Computed values

| Crystal | Space group | System | Functional | Remark | Result |
|---|---|---|---|---|---|
| Cu4ZnCdAl2Te8 | Amm2 | - | BLYP | doubtful: it includes the strain energy of another functional's geometry | mixing energy relative to Cu2ZnAlTe4 and Cu2CdAlTe4 in the I-42m structure 2.274 meV per atom |
| RbSmC2O6 | C2/c | (001) surface, 13.3 Å film | DFT-PBEsol | - | electronic DOS in a window of about ±0.2 eV centered on the Fermi energy 0.728 states/eV per atom; spin polarisation of the electronic states near the Fermi level 100 %; maximum site-projected spin moment 5.018 Bohr magnetons |
| Na3CaTa4N8 | R-3m | - | BEEF-vdW | - | electronic DOS in a window of about ±0.4 eV centered on the Fermi energy 0.201 states/eV per atom |
| IrSn | P-3m1 | lutetium incorporated on the tin sublattice, 1 of 18 replaced | DFT-r2SCAN | - | electronic DOS in a window of about ±0.4 eV centered on the Fermi energy 0.397 states/eV per atom |
| CaLa3Pt8 | R3m | neutral platinum vacancy defect (site 2 of 4), 48 atoms per supercell | DFT-PBEsol | - | electronic DOS in a window of about ±0.4 eV centered on the Fermi energy 0.532 states/eV per atom |
| CdZn5S5Se | Cm | neutral selenium-on-sulfur antisite (site 4 of 5), 36 atoms per supercell | r²SCAN0 | - | calculated largest gap near E_F 3.529 eV; calculated occupied-unoccupied gap 3.529 eV |
| Cu2ZrTe3 | C2/m | (001) surface, 14.3 Å film | DFT-r2SCAN | - | electronic DOS in a window of about ±0.2 eV centered on the Fermi energy 0.064 states/eV per atom |
| Ba2SnTeS6 | Pmn21 | - | PET-OMat-S (machine-learned potential) | - | highest zone-center phonon frequency of the computed cell 319.2 cm-1; mixing energy relative to BaTeS3 and BaSnS3 in the Pnma structure 37.28 meV per atom |
| W3MoCr2 | P4/mmm | (110) slab, 6.5-Å-thick slab | DFT-r2SCAN | - | mean distance to the closest neighbouring atom 2.566 Å; distance between the top and bottom atomic planes of the slab 4.415 Å; shortest interatomic contact 2.510 Å |
| Sr2Pd4P3 | I-4m2 | - | PET-OMat-S (machine-learned potential) | - | shear modulus (VRH average) 36.36 GPa; modulus of elasticity (Hill average) 96.61 GPa; C11 140.6 GPa; C12 62.03 GPa; C13 70.86 GPa; C33 159.9 GPa |
| ZrAgIn2 | P4/mmm | - | DFT-PBEsol | - | electronic DOS in a window of about ±0.4 eV centered on the Fermi energy 0.395 states/eV per atom |
| Ti3MnFe2 | P4/mmm | - | DFT-PBEsol | - | heat of formation -0.42 eV/atom |